Q: What does r2SCAN+rVV10 give for Al adatom on free-standing monolayer 2H-WSe2 (remark: not checked against measurements)?
A: The binding energy of the free neutral atom to the sheet (positive if bound) is 1.02 eV.

Task: estimate the scalar-relativistic CCSD(T) result for the manganese–lutetium neutral-atom pair in isolation (lowest-energy state found, with respect to the isolated atoms) (remark: not checked against measurements).
Answer: interaction potential at an internuclear distance of 1.1 Å 72.07 eV, interaction potential at an internuclear distance of 1.2 Å 43.82 eV, interaction potential at an internuclear distance of 1.3 Å 26.79 eV, interaction potential at an internuclear distance of 1.4 Å 16.62 eV, interaction potential at an internuclear distance of 1.5 Å 10.78 eV and interaction potential at an internuclear distance of 2 Å 1.517 eV

Task: estimate the r2SCAN result for interstitial H in amorphous InGaZnO4 (charge +1, as a hydroxyl whose O is bonded to Zn at 1.96 Å, Zn at 2.14 Å, Ga at 2.30 Å, with the next O 1.7 Å from H) (remark: a learned potential made the glass; this method's wavenumbers just missed their lab check).
Answer: harmonic vibrational frequency of the O-H stretch 3324 cm^-1, O–H bond distance 0.983 Å and q_Bader(H) 0.61 e

Q: What does PBEsol ΔSCF on r2SCAN geometries give for a Mg–vacancy defect pair (Mg_{Ti}–V_{O}) in anatase TiO2 (charge 0, atom: O with 2 Ti at 1.88 Å and 1 Mg at 2.01 Å, 2.0 Å from the defect) (remark: such values missed their lab check)?
A: The E_B(O 1s) − E_B(O 1s, perfect crystal) is -0.29 eV.

Q: What does r2SCAN+rVV10 give for one triplet O2 molecule in amorphous phase of HfSiO4 (at the bottleneck of a single glass model, ring made of 3 Hf, 4 Si and 7 O, centered 1.56 Å from the nearest atom of the undeformed glass, closest gas–glass pair O–O at 2.44 Å) (remark: a learned potential made the glass; the search can miss sites where the gas takes an electron or reacts)?
A: The length of the diffusive jump over the energy barrier is 4.5 Å, the maximum displacement of any glass atom between the initial and final states of the hop is 0.4 Å, the diffusion barrier of that individual hop from its less stable site, with coarser settings is 1.02 eV and the migration energy E_m for that individual jump from its deeper side, computed with coarser settings is 1.54 eV.

Q: What does HSE06 (partly with r2SCAN force constants) + T-matrix and Boltzmann transport give for Au replacing In (Au_{In}) in InP (neutral defect with 2 unpaired electrons) (remark: the same calculation in r2SCAN missed its lab check; leaves out scattering by the defect's spin or reorientation; rough, as it's largely extrapolated to long waves; from a small supercell, whose images affect the defect strongly)?
A: The lattice thermal conductivity κ_L (300 K, 1e21 defects/cm³) is 2.73 W m⁻¹ K⁻¹.

Q: What does ωB97X-D3(BJ) give for gaseous SnCl3(NEtMe)⁻ (doublet, anion of: trichloro(ethylmethylamido)tin)?
A: The ZPE is 3.078 eV.

Task: estimate the HSE06 (partly with r2SCAN force constants) + T-matrix and Boltzmann transport result for a substitutional Mg dopant (Mg_{Si}) in Si (-2 charge state, 1 × 10²⁰ defects per cm³, excluding phonon scattering by free carriers) (remark: the same calculation in r2SCAN missed its lab check on dopants that give free carriers).
Answer: mean defect-induced phonon scattering rate at 1 THz 0.18 ns⁻¹, mean defect-induced phonon scattering rate at 1.5 THz 0.98 ns⁻¹, mean defect-induced phonon scattering rate at 2 THz 3.7 ns⁻¹, mean defect-induced phonon scattering rate at 3 THz 190 ns⁻¹, mean defect-induced phonon scattering rate at 4 THz 200 ns⁻¹ and mean defect-induced phonon scattering rate at 6 THz 110 ns⁻¹

Task: estimate the r2SCAN-D4//ωB97X-D3(BJ) result for gaseous MoCp2(NH2)2⁻ (doublet, anion of: diamidobis(cyclopentadienyl)molybdenum) (remark: a ground state's spin is unsure).
Answer: ΔE_elec (quartet − doublet) 0.08 eV

Q: What does rev-vdW-DF2 give for an ordered monolayer of the carboxylic acid C3H6O2 (R-COOH → RCOO* + H*, R = ethyl, H* on a surface anion) on bare α-Al2O3(0001) (5.11 molecules per nm², 1 per cell)?
A: The mean number of adsorbate–substrate bonds is 1 per molecule and the d(O_mol–Al_surf) is 1.79 Å.

Task: estimate the rev-vdW-DF2 with HSE06 band edges result for Ti on In's site in In3AlAs4 [P-43m] (an ordered alloy, with the pure elements as reservoirs) (remark: not checked against measurements).
Answer: defect formation energy at mid-gap -0.17 eV and favoured charge state with the Fermi energy at the middle of the band gap 1 e

Q: What does PBE0-D3(BJ) give for the gas-phase reaction Ti(OMe)4(SMe2) → Ti(OMe)4 + Me2S (remark: not checked against measurements)?
A: The BDE_298 is 31.1 kJ mol⁻¹ and the reaction entropy at 298 K and 1 bar is 169 J/(mol K).

Q: What does a collision-limit estimate on CCSD(T)//PBE0-D3(BJ) give for the gas-phase reaction ZrI3 → ZrI2 + I (remark: not checked against measurements; a ground state's spin is unsure)?
A: The upper limit of log10 k∞ (k∞ in s⁻¹) at 200 °C is -23.3, the upper limit of log10 k∞ (k∞ in s⁻¹) at 300 °C is -16.2 and the upper limit of log10 k∞ (k∞ in s⁻¹) at 400 °C is -11.3.

Q: What does r2SCAN+rVV10 give for a 5-atom Al cluster on 4H-SiC(0001), with one H on each top Si atom (unreacted with the surface) (remark: this method missed its lab check; a larger cell may hold a lower, longer shape; rests on an intact structure that is metastable against reacting with the surface)?
A: The energy of the heaped or upright form less the flat-lying form is -0.02 eV.

Q: What does r2SCAN ΔSCF on r2SCAN+rVV10 geometries give for a C atom (in C10H29N4Ta; bonded to 3 H and N; one of 6 alike) of reacted Ta(NtBu)(NMe2)3 (turned into C10H29N4Ta (with H2 from the slab, on O)) on α-cristobalite SiO2(101) with 4.9 single silanols per nm² (coverage 0.61 per nm²) (remark: not checked against measurements; other products may be lower)?
A: The core-level C 1s binding-energy shift (relative to C bonded to 3 H and N in gaseous Ta(NtBu)(NMe2)3) is 0.79 eV, the initial-state part of the C 1s shift (relative to C bonded to 3 H and N in gaseous Ta(NtBu)(NMe2)3) is 1.30 eV and the final-state (screening) part of the C 1s shift (relative to C bonded to 3 H and N in gaseous Ta(NtBu)(NMe2)3) is -0.51 eV.

Task: estimate the optB88-vdW//rev-vdW-DF2 result for CH2CCC on Ru(10-15) (remark: the same calculation in rev-vdW-DF2 missed its lab check).
Answer: E_f (vs. CH4(g), H2(g)) 4.05 eV

Q: What does optB86b-vdW on r2SCAN geometries give for TaSi2 [#180]?
A: The formation energy is -0.45 eV/atom.
As measured, it has a formation enthalpy of -119.3 kJ/mol (298 K).

Q: What does r2SCAN+rVV10 give for a shorted BaTiO3-based FeCAP (P4mm phase, (001) orientation) with Pt(001) electrodes (13 cation planes thick, ending in TiO2, fcc Pt strained to fit the film, abrupt single-domain model, at the interface that the polarization points toward) (remark: not checked against measurements)?
A: The number of contacts per unit area between film O and electrode Pt atoms is 12.7 per nm², the minimum d(O–Pt) across the interface (film O, electrode Pt) is 2.14 Å, the mean contact distance between the film's oxygen and the electrode's platinum atoms is 2.14 Å, the number of contacts per unit area between film Ti and electrode Pt atoms is 25.4 per nm², the minimum d(Ti–Pt) across the interface (film Ti, electrode Pt) is 2.83 Å and the mean contact distance between the film's titanium and the electrode's platinum atoms is 2.83 Å.

Task: estimate the r2SCAN result for Sc2BC2 [#139] (structure optimized with r2SCAN).
Answer: Sharvin conductance per unit area through the (001) plane 0.594 ×10¹⁵ S/m², Sharvin conductance per unit area through the (100) plane 0.372 ×10¹⁵ S/m², Sharvin conductance per unit area through the (110) plane 0.394 ×10¹⁵ S/m², Sharvin conductance per unit area through the (101) plane 0.417 ×10¹⁵ S/m² and Sharvin conductance per unit area through the (111) plane 0.422 ×10¹⁵ S/m²

Task: estimate the rev-vdW-DF2 result for an overlayer of CH on Si-terminated CoSi2(111) (slab area 1.12 × 10⁻¹⁴ cm² per cell) (remark: the surface itself rearranges).
Answer: WF at 8.1 per nm² 4.27 eV, mean net charge per adsorbate from Bader analysis, coverage 8.1 per nm² -1.53 e, WF at 9.9 per nm² 4.08 eV, mean net charge per adsorbate from Bader analysis, coverage 9.9 per nm² -1.55 e, WF at 10.8 per nm² 4.06 eV and mean net charge per adsorbate from Bader analysis, coverage 10.8 per nm² -1.58 e

Q: What does r2SCAN with semicore states give for a Ga atom (bonded to 4 O at 1.83 to 1.87 Å) (the lower in coupling of 2 such) in amorphous Ga-Zn-O with Ga:Zn = 1:1 (quenched sample no. 1, free of defects) (remark: such values missed their lab check; a learned potential made the glass)?
A: The ⁷¹Ga quadrupolar coupling constant C_Q is -16.1 MHz.

Q: What does ωB97M-V/SMD//B3LYP-D4 with no outer waters give for [Bi(C2H5O7P2)(OH)(H2O)4]⁻(aq) (distorted pentagonal bipyramidal, singlet, ligand bound by 2 phosphoryl O, protonated at alcohol O and phosphoryl O; ligand, in any protonation state: 1-hydroxyethane-1,1-diphosphonate)?
A: The lowest Wiberg bond order from Bi to the ligand's phosphoryl O is 0.36, the highest Wiberg bond order from Bi to the ligand's phosphoryl O is 0.43, the WBO(Bi–OH) is 0.67, the lowest Wiberg index between bismuth and an aqua ligand is 0.10 and the Bi–H₂O Wiberg bond order (highest value) is 0.17.

Task: estimate the r2SCAN+rVV10 result for a C atom (in C5HF6O2; bonded to O and 2 C, and to O of the surface) of reacted hexafluoroacetylacetone (enol) (split into C5HF6O2 (on Ga and O) and H (on O)) on clean β-Ga2O3(010) surface (θ = 0.73 nm⁻²) (remark: the surface is metastable, as it has a lower form; other products may be lower).
Answer: d(C–O) 1.35 Å, C–C bond length 1.56 Å, C–O bond length to the surface 1.49 Å and height relative to the topmost heavy atom of the surface before adsorption 1.4 Å

Task: estimate the one-shot HSE06 on r2SCAN+rVV10 orbitals and geometries result for a freestanding HfO2 membrane with (101) faces and 8 cation layers, derived from the monoclinic P21/c polymorph (nothing adsorbed on either face) (remark: not checked against measurements; the k-mesh can miss a band edge).
Answer: IP (average of both sides) 7.14 eV, electron affinity referenced to the mean vacuum level of the two surfaces 1.53 eV and calculated VBM–CBM gap (counting any surface states) 5.62 eV

Task: estimate the r2SCAN-D4/SMD//B3LYP-D4 result for the solution-phase reaction H2O + Ge(OH)(GeH3)2(SiH3) → GeH4 + Ge(OH)2(GeH3)(SiH3) (solvent: water) (un-ionized molecules at 1 M in pure water, without explicit solvation) (remark: checked against only a few measurements).
Answer: ΔG at 25 °C -10.1 kJ mol⁻¹

Q: What does a mean-field microkinetic model on rev-vdW-DF2 (worse than guessing on published processes) give for thermal ALD of TiAl on Al-terminated γ-TiAl(110) using sequential pulses of TiBr4, AlCl3 and H2 (doses: 10 Pa for 2 s then 100 Pa for 10 s then 100 Pa for 10 s, with 5 s purges) (remark: this model missed its lab check; saturation is unsure, as dense layers rebuild the surface; no growth of TiAl, with solid TiCl2 favoured; that may be false, as this functional puts deposition too far uphill)?
A: The net growth per cycle (GPC) of Al at 100 °C is 0.00 atoms/nm² and the net growth per cycle (GPC) of Ti at 100 °C is 0.00 atoms/nm².

Q: What does r2SCAN+rVV10 give for pyridine adsorbed on TiN(111), with a full layer of NH in the places of the next N (molecularly adsorbed at 1.08 per nm²) (remark: not checked against measurements; an idealized termination)?
A: The ΔE_ads (negative means binding) is -0.47 eV.

Task: estimate the harmonic transition-state theory on r2SCAN+rVV10//rev-vdW-DF2 result for the surface reaction cyclo[CH(SiI)CHCHCHCH](ads) → cyclo[CH(Si)CHCHCHCH](ads) + I(ads) on NiSi(111) with mixed Ni/Si termination (remark: the same calculation in rev-vdW-DF2 missed its lab check on barriers; the surface itself rearranges).
Answer: log10(k_f/s⁻¹) at 200 °C 11.4, log10(k_f/s⁻¹) at 300 °C 11.7, log10(k_f/s⁻¹) at 400 °C 11.8 and log10(k_rev/s⁻¹) at 300 °C, per site at unit coverages 4.4

Q: What does RPBE on rescaled rev-vdW-DF2 geometries give for near-surface O out-diffusion in Ta(110) (1.6 O atoms/nm², from the lowest-energy site at a depth of 2.15–4.3 Å to the lowest-energy site within 2.15 Å below the surface)?
A: The overall energy barrier without zero-point correction is 1.33 eV.

Q: What does harmonic transition-state theory on rev-vdW-DF2 give for the reaction Ir(acac)3* → Ir(CH3C(O)CC(CH3)O)(acac)2* + H* on Ir(111) precovered with 23.6 B per nm² (1.61 nm² cell, acac: acetylacetonate) (remark: this method missed its lab check on clean surfaces' barriers; the surface itself rearranges; the layer rearranges into a higher form than its reference, and a lower one may exist; the search may have missed a lower arrangement of the layer)?
A: The log10(k_rev/s⁻¹) at 300 °C, per site at unit coverages is -26.2.

Q: What does HSE06+D3(BJ)//r2SCAN+rVV10 give for an isolated Cu adatom on clean β-Si3N4(0001) (unreacted with the surface) (remark: the same calculation in r2SCAN+rVV10 missed its lab check; the surface is metastable, as it has a lower form)?
A: The E_b = E_slab + E_atom − E_slab+atom is 3.21 eV.

Task: estimate the PBEsol result for the Σ3 (111)[1-10] symmetric tilt grain boundary in L12 Al3Sc (remark: not checked against measurements).
Answer: work of separation per unit area 2.74 J m⁻²